DFT results

Ga-site vacancy with H added, near the interface of Al2O3 on In0.5Ga0.5As(001) terminated by As, 5.4 Å into the In0.5Ga0.5As from interface 1, the upper As-terminated (001) face of In0.5Ga0.5As against Al2O3 by HSE06 (remark: one site in one model; a metastable level; this method missed its lab check) => E_t − E_v (-1/-2), In0.5Ga0.5As 0.24 eV